Relaxed structures from a DFT study of interstitial Ag at the perfect screw dislocation in ZnS (F-43m)

They can include metastable forms and reference structures, such as a clean host or a free molecule. Learned potentials proposed many of the starting structures, and made any amorphous part.

The defect in the dipole's cell (AgS288Zn288, charge -1), relaxed in r2SCAN:
577
Lattice="20.1315 -18.6379 1.9058 19.5898 18.6379 -1.9058 0 0 15.2456" pbc="T T T"
S 13.945 11.965 -0.766
Zn 13.946 9.644 -0.742
Zn 27.162 9.775 -0.688
S 18.36 8.893 -0.566
S 24.965 8.98 -0.559
S 22.765 5.842 -0.476
Zn 18.356 6.563 -0.512
Zn 24.958 6.646 -0.545
Zn 20.551 9.697 -0.509
Zn 16.132 12.763 -0.537
S 20.553 12.027 -0.442
Zn 22.741 12.832 -0.445
S 16.115 15.085 -0.371
Zn 22.775 3.509 -0.339
S 22.714 15.161 -0.252
Zn 18.292 15.889 -0.24
S 35.074 -0.459 0.059
S 1.919 -0.39 0.108
Zn 37.246 0.343 0.11
Zn 4.086 0.428 0.184
Zn 25.148 -2.691 0.305
Zn 11.926 -2.748 0.402
S 8.486 -0.345 0.391
S 4.037 2.748 0.432
S 29.653 -3.486 0.527
Zn 6.224 3.533 0.611
Zn 29.644 -5.813 0.741
Zn 32.664 3.424 0.737
S 6.223 5.858 0.663
S 32.698 5.779 0.83
Zn 8.431 6.599 0.885
Zn 10.626 9.696 0.931
Zn 9.791 -5.756 1.137
S 10.66 2.674 1.068
S 30.465 2.751 1.113
S 12.851 5.768 1.118
Zn 31.902 -2.897 1.166
Zn 10.647 0.349 1.161
Zn 28.259 6.672 1.175
S 15.057 8.861 1.18
S 28.266 9.004 1.194
S 7.582 -6.529 1.322
Zn 12.869 3.435 1.276
S 26.065 5.875 1.348
Zn 15.055 6.536 1.271
Zn 17.248 9.661 1.33
S 9.811 -3.422 1.358
S 19.467 5.8 1.403
Zn 21.66 6.604 1.425
S 21.663 8.937 1.394
Zn 23.856 9.74 1.357
S 17.252 11.987 1.367
S 23.86 12.073 1.443
S 17.285 2.665 1.465
Zn 19.476 3.469 1.54
Zn 26.077 3.54 1.49
Zn 19.438 12.791 1.468
Zn 5.302 -2.657 1.612
S 15.13 -0.47 1.58
S 23.882 2.738 1.57
S 19.419 15.117 1.645
S 28.134 -0.454 1.698
Zn 17.315 0.337 1.683
Zn 21.594 15.931 1.676
S 21.722 -0.4 1.802
Zn 23.909 0.407 1.83
S 31.929 -0.756 2.034
S 38.354 -0.43 1.997
Zn 0.802 0.385 2.028
S 19.655 -3.527 2.073
Zn 15.258 -2.775 2.082
Zn 21.843 -2.72 2.104
S 5.192 -0.353 2.072
Zn 33.967 0.292 2.077
S 26.251 -3.498 2.242
Zn 19.745 -15.169 2.309
Zn 19.7 -5.853 2.294
S 13.085 -3.563 2.315
Zn 28.455 -2.699 2.335
Zn 7.357 0.452 2.298
S 17.559 -15.97 2.361
S 19.739 -12.837 2.425
Zn 21.932 -12.041 2.437
S 21.93 -9.711 2.425
S 17.51 -6.652 2.352
S 24.11 -6.597 2.362
Zn 30.078 0.675 2.373
Zn 36.003 3.422 2.397
Zn 15.311 -12.102 2.548
Zn 17.515 -8.983 2.452
Zn 24.128 -8.922 2.492
Zn 26.312 -5.815 2.472
S 7.341 2.766 2.528
S 15.318 -9.764 2.59
Zn 13.104 -5.878 2.56
S 33.816 2.622 2.568
S 28.553 -9.71 2.676
S 30.751 -6.618 2.696
S 9.54 5.804 2.82
Zn 31.581 6.588 2.769
Zn 10.893 -8.909 2.894
Zn 9.543 3.474 2.929
S 11.737 8.892 2.865
S 10.898 -6.571 2.997
S 29.368 5.887 3.035
Zn 11.745 6.564 2.996
Zn 32.978 -5.953 3.063
S 32.994 -3.661 3.141
Zn 29.418 3.514 3.121
Zn 13.954 9.613 3.08
Zn 27.163 9.778 3.119
S 13.971 11.924 3.066
S 11.815 -0.525 3.216
S 13.972 2.64 3.215
S 16.164 5.761 3.196
S 18.361 8.893 3.242
Zn 6.465 -5.769 3.253
Zn 16.169 3.431 3.345
S 22.767 5.843 3.332
Zn 18.357 6.563 3.296
Zn 24.962 6.643 3.257
S 24.967 8.979 3.25
Zn 20.552 9.697 3.299
Zn 16.147 12.749 3.278
Zn 8.602 -2.616 3.409
Zn 13.989 0.301 3.435
S 27.192 2.755 3.37
S 20.554 12.027 3.366
Zn 22.742 12.833 3.363
S 16.149 15.065 3.449
S 6.431 -3.434 3.473
Zn 35.135 -2.796 3.469
S 20.586 2.705 3.461
Zn 22.778 3.509 3.462
S 18.433 -0.433 3.62
S 22.716 15.162 3.556
Zn 18.312 15.885 3.572
S 25.007 -0.37 3.748
Zn 20.617 0.376 3.681
Zn 27.241 0.402 3.665
S 35.098 -0.492 3.926
S 1.921 -0.388 3.909
Zn 37.245 0.338 3.941
S 16.368 -3.555 4.007
S 22.955 -3.493 4.035
Zn 18.549 -2.751 3.958
Zn 4.088 0.431 3.991
Zn 25.152 -2.681 4.111
S 20.871 -15.928 4.197
Zn 23.054 -15.124 4.247
S 20.81 -6.618 4.212
Zn 23.005 -5.818 4.248
Zn 11.927 -2.747 4.214
S 8.487 -0.346 4.201
S 4.039 2.751 4.242
S 23.048 -12.796 4.345
Zn 18.624 -12.081 4.34
Zn 20.821 -8.948 4.324
Zn 16.405 -5.878 4.254
S 29.628 -3.427 4.308
S 16.431 -12.872 4.43
S 18.628 -9.745 4.354
S 25.246 -9.68 4.413
S 27.445 -6.575 4.403
Zn 6.226 3.537 4.422
Zn 25.244 -12.008 4.461
Zn 14.212 -8.984 4.51
S 14.214 -6.655 4.454
Zn 29.648 -5.75 4.547
S 6.225 5.862 4.474
Zn 27.453 -8.903 4.555
Zn 32.726 3.491 4.561
S 32.728 5.838 4.638
Zn 30.277 0.709 4.685
Zn 8.434 6.607 4.695
Zn 10.631 9.714 4.734
S 12.001 -9.705 4.766
Zn 9.792 -5.754 4.948
Zn 31.835 -2.623 4.894
S 10.66 2.673 4.88
S 12.852 5.766 4.93
Zn 28.266 6.669 4.95
Zn 10.648 0.348 4.972
S 15.065 8.848 5.002
S 28.268 9.005 5
S 7.582 -6.525 5.132
S 30.508 3.033 5.096
Zn 12.869 3.434 5.088
Zn 15.059 6.526 5.087
Zn 17.254 9.653 5.144
S 9.811 -3.421 5.17
S 19.467 5.802 5.213
S 26.069 5.878 5.153
Zn 21.66 6.606 5.232
S 21.663 8.939 5.204
Zn 23.856 9.741 5.164
S 17.262 11.978 5.186
S 17.284 2.667 5.275
Zn 19.475 3.471 5.347
Zn 26.076 3.539 5.251
S 23.859 12.075 5.254
Zn 19.444 12.788 5.281
Zn 5.305 -2.657 5.42
S 15.13 -0.469 5.391
S 23.88 2.743 5.376
Zn 17.314 0.338 5.493
S 19.43 15.113 5.461
Zn 21.603 15.931 5.488
S 21.721 -0.397 5.611
Zn 23.905 0.412 5.612
S 28.26 -0.318 5.66
S 38.387 -0.434 5.804
Zn 0.824 0.391 5.837
S 19.658 -3.522 5.885
Zn 15.259 -2.773 5.893
Zn 21.846 -2.717 5.913
S 31.774 -0.569 5.85
S 5.196 -0.351 5.879
Zn 33.865 0.262 5.859
Zn 19.748 -15.167 6.119
Zn 19.706 -5.847 6.105
S 13.086 -3.561 6.127
S 26.284 -3.459 6.05
Zn 28.484 -2.594 6.127
Zn 7.36 0.454 6.107
S 17.567 -15.973 6.17
S 19.743 -12.834 6.238
Zn 21.935 -12.035 6.248
S 21.937 -9.704 6.236
S 17.516 -6.642 6.164
S 24.124 -6.582 6.172
Zn 17.527 -8.971 6.263
Zn 24.134 -8.91 6.301
Zn 26.327 -5.783 6.274
S 7.343 2.769 6.338
Zn 15.338 -12.072 6.355
S 15.331 -9.741 6.402
Zn 13.105 -5.876 6.371
S 33.853 2.62 6.369
S 28.558 -9.701 6.486
S 30.76 -6.598 6.492
S 9.542 5.809 6.63
Zn 31.59 6.601 6.574
Zn 10.893 -8.905 6.702
Zn 9.545 3.477 6.739
S 11.738 8.9 6.671
S 10.899 -6.568 6.81
Zn 32.982 -5.895 6.838
S 33.01 -3.603 6.845
Zn 11.748 6.571 6.805
Zn 29.304 3.677 6.937
S 29.344 5.989 6.885
Zn 13.952 9.632 6.883
Zn 27.163 9.78 6.924
S 13.964 11.946 6.854
S 11.813 -0.524 7.028
S 13.972 2.64 7.027
S 16.166 5.758 7.012
Zn 6.464 -5.765 7.063
S 22.766 5.847 7.141
Zn 18.358 6.562 7.108
Zn 24.961 6.648 7.057
S 18.364 8.892 7.059
S 24.967 8.983 7.059
Zn 20.554 9.697 7.112
Zn 16.145 12.752 7.083
Zn 8.602 -2.614 7.22
Zn 13.988 0.301 7.246
S 27.149 2.806 7.194
Zn 16.17 3.429 7.158
S 20.556 12.027 7.182
Zn 22.744 12.833 7.176
S 16.151 15.071 7.249
S 6.43 -3.431 7.285
Zn 35.144 -2.783 7.264
S 20.582 2.708 7.27
Zn 22.771 3.515 7.263
S 18.431 -0.431 7.431
S 22.716 15.163 7.373
Zn 18.317 15.887 7.379
Zn 20.613 0.379 7.487
Zn 27.121 0.47 7.456
S 24.968 -0.366 7.564
S 35.125 -0.474 7.679
S 1.936 -0.387 7.719
Zn 37.269 0.345 7.727
S 16.369 -3.553 7.819
S 22.963 -3.488 7.848
Zn 18.55 -2.749 7.769
Zn 4.099 0.434 7.801
Zn 25.161 -2.684 7.911
S 20.877 -15.924 8.008
S 20.816 -6.614 8.023
Zn 11.926 -2.745 8.025
S 8.486 -0.344 8.013
Zn 16.439 -15.214 8.112
Zn 23.059 -15.119 8.058
Zn 20.826 -8.944 8.136
Zn 16.407 -5.876 8.066
Zn 23.01 -5.815 8.057
S 29.637 -3.445 8.113
S 4.044 2.754 8.053
S 16.438 -12.868 8.242
S 23.051 -12.791 8.156
Zn 18.629 -12.076 8.154
S 18.632 -9.741 8.165
S 25.247 -9.675 8.223
S 27.444 -6.57 8.211
Zn 6.229 3.54 8.233
Zn 25.247 -12.004 8.271
Zn 14.215 -8.978 8.321
S 14.216 -6.65 8.267
Zn 32.733 3.442 8.305
S 6.227 5.864 8.285
Zn 27.454 -8.9 8.363
Zn 29.652 -5.771 8.351
S 32.698 5.789 8.444
Zn 8.435 6.608 8.506
Zn 10.632 9.709 8.545
S 12.004 -9.693 8.58
Zn 31.857 -2.747 8.63
S 10.661 2.676 8.69
S 12.853 5.769 8.739
Zn 9.791 -5.751 8.759
Zn 10.647 0.351 8.783
S 30.463 2.855 8.77
Zn 28.231 6.722 8.796
S 15.061 8.86 8.809
S 28.259 9.041 8.828
S 7.582 -6.523 8.942
Zn 30.264 0.618 8.937
Zn 12.87 3.436 8.899
Zn 15.058 6.535 8.896
S 9.81 -3.418 8.982
S 19.467 5.802 9.026
S 26.049 5.903 8.976
Zn 21.659 6.608 9.043
S 21.664 8.939 9.017
Zn 17.252 9.658 8.956
Zn 23.857 9.742 8.976
S 17.256 11.984 8.997
S 17.283 2.667 9.088
Zn 26.033 3.574 9.077
S 23.86 12.076 9.067
Zn 19.441 12.79 9.093
Zn 5.304 -2.656 9.234
S 15.127 -0.468 9.202
S 23.858 2.751 9.191
Zn 19.472 3.472 9.159
Zn 17.31 0.339 9.303
S 19.422 15.116 9.277
Zn 21.597 15.931 9.303
S 21.706 -0.398 9.424
S 28.245 -0.339 9.405
Zn 23.877 0.423 9.432
S 31.931 -0.661 9.494
S 38.401 -0.43 9.601
Zn 33.982 0.291 9.609
Zn 0.838 0.392 9.644
S 19.658 -3.525 9.696
Zn 15.258 -2.773 9.705
Zn 21.845 -2.719 9.724
S 5.195 -0.351 9.695
Zn 19.76 -15.162 9.933
Zn 19.703 -5.851 9.916
S 13.085 -3.559 9.938
S 26.295 -3.452 9.865
Zn 28.508 -2.659 9.943
Zn 7.359 0.454 9.921
S 17.58 -15.968 9.986
S 21.94 -9.701 10.048
S 17.513 -6.65 9.975
S 24.128 -6.576 9.984
S 19.748 -12.83 10.051
Zn 21.939 -12.032 10.061
Zn 17.519 -8.981 10.073
Zn 24.137 -8.906 10.113
Zn 26.332 -5.786 10.085
Zn 15.318 -12.097 10.161
S 15.321 -9.761 10.211
Zn 13.105 -5.873 10.183
S 33.831 2.619 10.162
S 7.343 2.769 10.15
S 28.558 -9.699 10.296
S 30.76 -6.602 10.305
S 9.543 5.808 10.441
Zn 31.593 6.593 10.382
Zn 10.894 -8.898 10.515
S 11.739 8.898 10.482
S 10.899 -6.562 10.623
Zn 32.989 -5.913 10.644
Zn 9.545 3.477 10.55
Zn 11.748 6.568 10.616
S 33.01 -3.62 10.654
Zn 29.305 3.614 10.684
S 29.357 5.926 10.662
Zn 13.951 9.632 10.696
S 13.96 11.95 10.67
S 11.813 -0.523 10.84
S 13.972 2.641 10.838
S 16.164 5.762 10.823
Zn 27.155 9.794 10.754
Zn 6.465 -5.766 10.876
Zn 18.358 6.563 10.921
Zn 24.946 6.659 10.886
S 18.362 8.894 10.87
S 24.961 8.991 10.878
Zn 20.553 9.697 10.924
Zn 16.142 12.754 10.899
Zn 8.601 -2.613 11.033
S 27.142 2.796 10.988
Zn 16.17 3.432 10.971
S 22.758 5.85 10.958
S 20.553 12.027 10.994
Zn 22.742 12.832 10.989
S 6.43 -3.431 11.098
Zn 35.15 -2.798 11.061
Zn 13.988 0.302 11.059
S 20.574 2.706 11.084
Zn 22.759 3.52 11.085
S 16.133 15.077 11.068
S 18.422 -0.435 11.242
S 22.713 15.161 11.185
Zn 18.304 15.887 11.195
Zn 20.599 0.379 11.301
Zn 27.12 0.479 11.252
S 24.977 -0.37 11.358
S 35.169 -0.477 11.462
S 1.926 -0.388 11.539
Zn 37.312 0.349 11.528
S 16.365 -3.557 11.629
Zn 18.546 -2.753 11.579
Zn 4.092 0.431 11.617
S 22.964 -3.489 11.658
Zn 25.161 -2.692 11.731
S 20.884 -15.923 11.822
S 20.814 -6.616 11.834
Zn 11.926 -2.745 11.837
S 8.485 -0.344 11.826
Zn 16.433 -15.214 11.916
Zn 23.065 -15.118 11.87
Zn 20.822 -8.946 11.947
Zn 16.404 -5.881 11.876
Zn 23.009 -5.817 11.87
S 4.042 2.751 11.867
S 23.053 -12.79 11.968
Zn 18.623 -12.078 11.962
S 18.628 -9.744 11.976
S 25.248 -9.675 12.035
S 27.442 -6.571 12.025
S 29.639 -3.45 11.95
Zn 6.228 3.536 12.045
S 16.428 -12.871 12.051
Zn 25.249 -12.004 12.083
Zn 14.212 -8.986 12.13
S 14.213 -6.657 12.076
Zn 32.732 3.442 12.123
S 6.226 5.861 12.097
Zn 27.454 -8.904 12.175
Zn 29.651 -5.79 12.167
S 32.696 5.788 12.256
Zn 8.434 6.603 12.317
S 11.999 -9.707 12.388
Zn 10.632 9.699 12.358
Zn 31.861 -2.82 12.476
S 10.66 2.675 12.502
Zn 9.792 -5.751 12.574
Zn 10.646 0.35 12.595
S 30.447 2.9 12.572
S 12.852 5.77 12.552
Zn 28.249 6.677 12.596
S 15.058 8.862 12.621
S 28.264 9.006 12.629
S 31.979 -0.504 12.731
Zn 12.869 3.436 12.711
Zn 15.056 6.536 12.708
S 7.58 -6.514 12.761
S 9.811 -3.418 12.795
S 19.465 5.801 12.84
S 26.055 5.888 12.781
S 21.661 8.938 12.831
Zn 17.251 9.66 12.767
Zn 23.852 9.743 12.795
S 17.251 11.987 12.81
Zn 30.118 0.708 12.871
S 17.283 2.665 12.901
Zn 26.043 3.561 12.906
Zn 21.656 6.606 12.864
S 23.858 12.076 12.88
Zn 19.437 12.79 12.906
Zn 5.302 -2.658 13.047
S 15.127 -0.471 13.015
S 23.862 2.746 12.997
Zn 19.473 3.47 12.977
Zn 17.311 0.337 13.12
S 19.414 15.116 13.089
Zn 21.591 15.929 13.115
S 21.702 -0.402 13.226
S 28.191 -0.375 13.201
Zn 23.872 0.419 13.237
S 38.376 -0.431 13.434
Zn 34.067 0.361 13.376
S 19.654 -3.528 13.506
Zn 15.257 -2.776 13.516
Zn 21.84 -2.722 13.536
S 5.191 -0.353 13.508
Zn 0.819 0.388 13.465
Zn 19.758 -15.161 13.741
Zn 19.7 -5.854 13.727
S 13.084 -3.564 13.749
S 26.286 -3.463 13.683
Zn 7.356 0.452 13.734
S 17.575 -15.967 13.791
S 17.51 -6.652 13.786
S 24.123 -6.582 13.797
Zn 28.5 -2.707 13.803
S 19.743 -12.83 13.86
Zn 21.936 -12.034 13.871
S 21.935 -9.704 13.859
Zn 17.516 -8.982 13.884
Zn 24.133 -8.912 13.925
Zn 26.326 -5.798 13.905
Zn 15.315 -12.097 13.974
S 15.318 -9.762 14.023
Zn 13.104 -5.879 13.994
S 33.831 2.64 13.978
S 7.341 2.767 13.963
S 28.557 -9.705 14.107
S 30.757 -6.611 14.117
Zn 31.592 6.583 14.208
Zn 10.893 -8.91 14.328
S 9.541 5.807 14.254
S 11.736 8.898 14.298
S 10.898 -6.573 14.433
Zn 32.974 -5.899 14.449
Zn 9.544 3.475 14.363
Zn 11.747 6.569 14.429
S 32.972 -3.583 14.471
S 29.358 5.921 14.48
S 13.971 2.64 14.65
Zn 29.326 3.608 14.572
S 16.163 5.761 14.633
Zn 6.462 -5.763 14.693
S 11.813 -0.526 14.651
Zn 8.602 -2.614 14.845
S 27.148 2.778 14.798
Zn 16.169 3.43 14.782
S 6.429 -3.43 14.911
Zn 35.135 -2.772 14.875
Zn 13.988 0.3 14.871
S 20.585 2.703 14.898
Ag 31.562 -0.266 15.03
S 18.433 -0.434 15.055
Zn 20.617 0.375 15.119
Zn 27.105 0.457 15.087
S 24.946 -0.376 15.157
S 16.366 -3.558 15.44
Zn 18.547 -2.752 15.392
S 22.952 -3.496 15.467
S 20.873 -15.927 15.633
S 20.808 -6.619 15.645
Zn 16.438 -15.202 15.729
Zn 23.056 -15.124 15.682
Zn 16.404 -5.881 15.689
Zn 23.003 -5.821 15.682
S 23.048 -12.796 15.779
Zn 18.623 -12.078 15.775
S 18.625 -9.744 15.788
S 25.242 -9.685 15.846
Zn 20.82 -8.949 15.759
S 27.435 -6.588 15.838
S 16.427 -12.866 15.863
Zn 25.244 -12.012 15.894
Zn 14.211 -8.988 15.945
S 14.213 -6.659 15.888
Zn 27.449 -8.918 15.987
S 12 -9.712 16.201
